First-principles data

calcium peroxide in Pna21 | GW (G0W0 from r2SCAN) | computed electronic band gap 7.04 eV
NaBa2InBi4 in Cm | r2SCAN | enthalpy of formation -0.73 eV per atom